Relaxed structures from a DFT study of these cases:
- HfCl4 adsorbed on a full inhibitor layer of (dimethylamino)trimethylsilane (bound by SiMe3(NMe2) → SiC3H9* + C2H6N*; 1.2 per nm²) on W(110), with half a layer of O in threefold hollows (2×1)
- the reaction [C2H6N]* + HfCl4 → Cl* + [C2H6N]HfCl3* at a full inhibitor layer of (dimethylamino)trimethylsilane (bound by SiMe3(NMe2) → SiC3H9* + C2H6N*; 1.2 per nm²) on W(110), with half a layer of O in threefold hollows (2×1)
- the reaction HfCl4 → HfCl3* + Cl* at a full inhibitor layer of (dimethylamino)trimethylsilane (bound by SiMe3(NMe2) → SiC3H9* + C2H6N*; 1.2 per nm²) on W(110), with half a layer of O in threefold hollows (2×1)
- HfCl4 adsorbed on a full inhibitor layer of (dimethylamino)trimethylsilane (bound by SiMe3(NMe2) → SiC3H9* + C2H6N*; 1.2 per nm²), less one molecule per cell, on W(110), with half a layer of O in threefold hollows (2×1)
- the reaction HfCl4 → HfCl3* + Cl* at a full inhibitor layer of (dimethylamino)trimethylsilane (bound by SiMe3(NMe2) → SiC3H9* + C2H6N*; 1.2 per nm²), less one molecule per cell, on W(110), with half a layer of O in threefold hollows (2×1)

They can include metastable forms and reference structures, such as a clean host or a free molecule. Learned potentials proposed many of the starting structures, and made any amorphous part.

A slab (C5Cl4H15HfNO12SiW96), relaxed in r2SCAN+rVV10 with the first 48 atoms held:
135
Lattice="13.7798 0 0 -3.9889 12.308 0 0 0 25" pbc="T T F"
W 4.714 0.513 6
W 11.604 0.513 6
W 0.363 1.538 6
W 7.253 1.538 6
W 2.901 2.564 6
W 9.791 2.564 6
W 5.439 3.59 6
W 12.329 3.59 6
W 1.088 4.615 6
W 7.978 4.615 6
W 3.626 5.641 6
W 10.516 5.641 6
W -0.725 6.667 6
W 6.165 6.667 6
W 1.813 7.692 6
W 8.703 7.692 6
W -2.538 8.718 6
W 4.351 8.718 6
W 0 9.744 6
W 6.89 9.744 6
W 2.538 10.77 6
W 9.428 10.77 6
W -1.813 11.795 6
W 5.077 11.795 6
W 0 0 8.235
W 6.89 0 8.235
W 2.538 1.026 8.235
W 9.428 1.026 8.235
W 5.077 2.051 8.235
W 11.967 2.051 8.235
W 0.725 3.077 8.235
W 7.615 3.077 8.235
W 3.264 4.103 8.235
W 10.154 4.103 8.235
W -1.088 5.128 8.235
W 5.802 5.128 8.235
W 1.45 6.154 8.235
W 8.34 6.154 8.235
W 3.989 7.18 8.235
W 10.879 7.18 8.235
W -0.363 8.205 8.235
W 6.527 8.205 8.235
W 2.176 9.231 8.235
W 9.066 9.231 8.235
W -2.176 10.257 8.235
W 4.714 10.257 8.235
W 0.363 11.282 8.235
W 7.253 11.282 8.235
W 11.584 0.51 10.444
W 9.781 2.565 10.446
W 7.962 4.619 10.435
W 4.692 0.519 10.463
W 0.356 1.547 10.482
W 7.229 1.543 10.498
W 2.891 2.578 10.476
W 5.423 3.602 10.509
W 12.322 3.593 10.494
W 1.084 4.623 10.463
W 10.509 5.641 10.488
W 3.612 5.659 10.508
W -0.741 6.671 10.451
W 6.144 6.679 10.458
W 1.807 7.703 10.509
W 8.685 7.687 10.492
W -2.565 8.72 10.471
W 4.331 8.73 10.459
W 6.883 9.743 10.498
W -0.026 9.755 10.498
W 2.522 10.781 10.467
W 9.424 10.757 10.477
W -1.823 11.793 10.498
W 5.061 11.802 10.503
W 13.634 0.071 12.618
W 7.669 3.089 12.636
W 8.219 6.207 12.642
W -0.473 8.24 12.644
W 6.737 0.07 12.674
W 2.537 0.996 12.704
W 9.459 1.014 12.707
W 4.997 2.068 12.684
W 11.835 2.089 12.653
W 0.722 3.068 12.694
W 3.13 4.147 12.711
W 10.034 4.154 12.664
W -1.048 5.116 12.71
W 5.822 5.102 12.692
W 1.314 6.172 12.656
W 10.895 7.137 12.69
W 4.021 7.16 12.715
W 6.412 8.27 12.662
W 2.206 9.206 12.705
W 4.586 10.296 12.681
W 0.372 11.244 12.705
W 7.258 11.264 12.693
W 9.119 9.218 12.802
W -2.282 10.262 12.779
O 0.878 1.365 13.824
O -0.931 3.383 13.849
O 7.87 1.378 13.944
O 11.07 5.431 13.853
O 4.235 5.49 13.879
O 9.247 7.407 13.873
O 0.57 9.546 13.853
O 7.405 9.57 13.874
O -1.204 11.62 13.911
O 5.614 11.608 13.854
O 6.181 3.406 14.015
O 2.415 7.457 14.079
N 10.313 9.922 14.539
Cl 3.558 2.387 14.698
H 9.136 11.706 14.741
H -2.415 8.131 15.064
C 9.781 11.032 15.336
C -2.875 9.002 15.534
Hf 6.788 2.242 15.623
Si 2.5 7.372 15.818
H -3.189 11.629 15.768
H 1.314 5.193 15.862
H 4.981 7.359 15.888
H 4.351 9.019 15.942
H 3.064 4.969 16.062
H -2.095 9.529 16.094
H 9.127 10.656 16.13
H 0.17 8.105 16.198
H 10.133 8.648 16.224
Cl 6.13 0.076 16.286
C 2.22 5.608 16.315
C 4.185 7.993 16.284
H 1.263 9.491 16.277
Cl 8.919 2.764 16.426
C 1.158 8.436 16.527
Cl 5.626 3.595 17.164
H 2.085 5.572 17.401
H 4.275 7.992 17.374
H 1.197 8.334 17.616

A slab (C5Cl4H15HfNO12SiW96), relaxed in r2SCAN+rVV10 with the first 48 atoms held:
135
Lattice="13.7798 0 0 -3.9889 12.308 0 0 0 25" pbc="T T F"
W 4.714 0.513 6
W 11.604 0.513 6
W 0.363 1.538 6
W 7.253 1.538 6
W 2.901 2.564 6
W 9.791 2.564 6
W 5.439 3.59 6
W 12.329 3.59 6
W 1.088 4.615 6
W 7.978 4.615 6
W 3.626 5.641 6
W 10.516 5.641 6
W -0.725 6.667 6
W 6.165 6.667 6
W 1.813 7.692 6
W 8.703 7.692 6
W -2.538 8.718 6
W 4.351 8.718 6
W 0 9.744 6
W 6.89 9.744 6
W 2.538 10.77 6
W 9.428 10.77 6
W -1.813 11.795 6
W 5.077 11.795 6
W 0 0 8.235
W 6.89 0 8.235
W 2.538 1.026 8.235
W 9.428 1.026 8.235
W 5.077 2.051 8.235
W 11.967 2.051 8.235
W 0.725 3.077 8.235
W 7.615 3.077 8.235
W 3.264 4.103 8.235
W 10.154 4.103 8.235
W -1.088 5.128 8.235
W 5.802 5.128 8.235
W 1.45 6.154 8.235
W 8.34 6.154 8.235
W 3.989 7.18 8.235
W 10.879 7.18 8.235
W -0.363 8.205 8.235
W 6.527 8.205 8.235
W 2.176 9.231 8.235
W 9.066 9.231 8.235
W -2.176 10.257 8.235
W 4.714 10.257 8.235
W 0.363 11.282 8.235
W 7.253 11.282 8.235
W 11.583 0.515 10.45
W 1.079 4.621 10.445
W -0.739 6.672 10.441
W 4.698 0.519 10.451
W 0.354 1.546 10.483
W 7.233 1.541 10.503
W 2.889 2.573 10.457
W 9.775 2.563 10.464
W 5.441 3.598 10.503
W 12.314 3.594 10.495
W 7.967 4.617 10.466
W 10.507 5.642 10.498
W 3.614 5.654 10.497
W 6.149 6.675 10.456
W 1.81 7.702 10.499
W 8.684 7.69 10.497
W -2.565 8.726 10.47
W 4.338 8.724 10.464
W 6.885 9.745 10.502
W -0.024 9.755 10.492
W 2.526 10.775 10.458
W 9.422 10.762 10.477
W -1.818 11.801 10.5
W 5.063 11.803 10.508
W 13.634 0.057 12.626
W 3.139 4.169 12.634
W 1.314 6.201 12.647
W -0.461 8.242 12.631
W 6.745 0.059 12.651
W 2.545 0.984 12.68
W 9.448 1.01 12.728
W 4.94 2.065 12.706
W 11.844 2.097 12.663
W 0.765 3.059 12.696
W 7.636 3.091 12.718
W 10.094 4.112 12.697
W -1.016 5.115 12.687
W 5.79 5.093 12.69
W 8.189 6.216 12.672
W 10.901 7.135 12.672
W 4.023 7.175 12.718
W 6.429 8.249 12.67
W 2.205 9.208 12.695
W 4.581 10.308 12.681
W 0.382 11.247 12.692
W 7.262 11.264 12.701
W 9.123 9.23 12.803
W -2.281 10.256 12.775
O 0.918 1.358 13.828
O -0.887 3.377 13.848
O 11.18 5.48 13.846
O 0.578 9.547 13.847
O 4.193 5.458 13.854
O 9.272 7.44 13.862
O 7.399 9.564 13.879
O -1.206 11.616 13.887
O 5.623 11.6 13.867
O 6.055 3.407 13.991
O 7.9 1.353 14.067
O 2.408 7.443 14.085
N 10.322 9.929 14.54
Cl 8.72 4.376 14.706
H 9.151 11.716 14.746
H -2.406 8.137 15.06
Cl 3.868 1.954 15.183
Hf 6.343 1.744 15.336
C 9.8 11.043 15.337
C -2.865 9.006 15.531
H 1.558 5.037 15.843
Si 2.436 7.354 15.82
H -3.166 11.639 15.762
H 4.888 7.684 15.955
H 4.035 9.239 15.984
H 3.31 5.038 16.101
H 0.014 7.729 16.075
H -2.085 9.531 16.093
H 9.151 10.669 16.136
H 10.144 8.651 16.221
Cl 2.303 11.85 16.197
C 2.385 5.569 16.325
C 4.003 8.203 16.334
H 0.884 9.259 16.256
C 0.919 8.194 16.476
Cl 6.8 3.055 17.225
H 2.214 5.523 17.405
H 4.07 8.221 17.426
H 0.903 8.06 17.562
